initially bare cubic TaN(100), then modified (N replaced by 3 F: 5.2 per nm²), recoil ejection of F from the surface, outward normal impulse on an outermost fluorine atom bound to the surface via 2 tantalum neighbors, recoil energy 6.396 eV, one trajectory in a 0.77 nm² simulation cell at 0 K / r²SCAN molecular dynamics (remark: the fragment may still share charge with the slab where its flight was stopped) / F height change z(6.85 fs) − z(0) 0.54 Å / F height change z(14.51 fs) − z(0) 1.07 Å / F height change z(21.83 fs) − z(0) 1.51 Å / F height change z(31.92 fs) − z(0) 2.04 Å / F height change z(43.36 fs) − z(0) 2.58 Å / F height change z(53.7 fs) − z(0) 3.02 Å